Simulation summary

formula  symmetry  system  functional  deformation potential constant for holes [eV]
Rb<sub>4</sub>NbInP<sub>4</sub>  I222, #23  temperature: 900, bands: hse06, carriers: holes, doping: 19  strained cells' levels (r2SCAN, without spin-orbit coupling)  1.3
TiAuGa  F-43m, #216  temperature: 300, bands: hse06, carriers: holes, doping: 19  strained cells' levels (r2SCAN, without spin-orbit coupling)  0.9
InGa<sub>12</sub>AlN<sub>14</sub>  Pmm2, #25  temperature: 300, bands: hse06, carriers: holes, doping: 19  strained cells' levels (r2SCAN, without spin-orbit coupling)  2.9
ordered Mg<sub>0.25</sub>Cd<sub>0.75</sub>Sb<sub>2</sub>  C222, #21  temperature: 300, bands: hse06, carriers: holes, doping: 19  strained cells' levels (r2SCAN, without spin-orbit coupling)  1.0